Within PET-OMAD-S (machine-learned potential), ordered Na0.75Li0.25I in Pm-3m (remark: doubtful: the cell and its end members may not have kept one structure) is found to have a ΔH_mix relative to NaI (Fm-3m) and LiI (Fm-3m) of 17.01 meV atom⁻¹.